DFT results

1. Hf2TiS6 (P-3m1): PBE+D3(BJ) volume 20.4 Å3/atom
2. ordered Sn0.25Si0.75C (Amm2, #38), +1.5% uniaxial strain along [001]: PET-OMat-S (machine-learned potential) strain energy per atom 2.163 meV atom⁻¹, uniaxial stress σ (positive in tension) 3.914 GPa
3. GeTi3O8 (P312, #149), -4.5% uniaxial strain along [0001]: GFN1-xTB (tight binding) volume 20.4 Å3/atom
4. ordered Sn0.5Ge0.5O (P4/nmm, #129): PBE0@PBE calculated bandgap 1.54 eV
5. TiV2N3 (I4/mmm, #139), on the lattice of TiNb2N3: PBEsol average DOS within approximately ±0.2 eV of the Fermi level 0.829 states/eV per atom
6. WC-type NbN (P-6m2), +1.5% biaxial strain in the (11-20) plane: PBE (remark: without LO-TO splitting) top zone-centre optical mode 493 cm⁻¹
7. Sc2O2Se (I4/mmm, #139), at 5 GPa: mBJ hole conductivity effective mass (directional harmonic mean) 0.532 m0
8. GeSiO4 (P21): PBEsol electron effective mass 0.57 m0